{"compound": "FrRbMnF6", "space_group": "F-43m", "method": "PBEsol", "shear modulus (Hill average) [GPa]": 6.36, "Young's modulus (Hill average) [GPa]": 16.99, "elastic constant C11 [GPa]": 26.59, "elastic constant C12 [GPa]": 12.70, "elastic constant C44 [GPa]": 5.99, "largest spin moment on one atom [μB]": 2.488}